Computed values

bare rutile TiO2(110), reaction HfCl4 → HfCl3* + Cl* (dissociative adsorption), A = 1.15 nm² per surface cell; ωB97M-V//r2SCAN+rVV10 (remark: not checked against measurements; sensitive to the slab's thickness); adsorption energy of the reactant before it reacts (negative values mean binding) -2.35 eV; reaction energy ΔE, separated reactants → product -1.97 eV; best-site reaction energy, separated reactants to product (best of the sites found) -3.31 eV